Calculated properties

When coesite (SiO2) in C2/c is calculated with HSE06, the calculated E_g is 7.71 eV. Measurements on SiO2 (quartz, P3121) find a band gap of 9.0 eV (approximate). We ran BLYP on RhV in Pm-3m (keeping the VCo lattice) and found that its net spin moment is 0.79 Bohr magnetons per atom. We ran LDA on cubic double perovskite Ba2O6ScTa and found that its static k value is 38.5. We ran rev-vdW-DF2 on P3Ta2 in P-6m2 and found that its formation energy is -0.66 eV/atom. We ran PBEsol on AuCuNa2Se2 in C2/m and found that its mean atomic volume is 25.1 Å³ per atom. When CsIrSe2 in P-3m1 (keeping the CsIrS2 lattice) is calculated with SevenNet-l3i5 (machine-learned potential), the lowest zone-center optical phonon frequency (negative if imaginary) is 63.84 cm^-1. When δ-WN in P-6m2 is calculated with mBEEF, the near-Fermi-level density of states (DOS, window half-width ≈ 0.2 eV) is 0.476 states/eV per atom and the average Fermi velocity is 7.585 10⁵ m/s. When AuNb in Cmme is calculated with PBEsol, the formation energy is -0.14 eV/atom.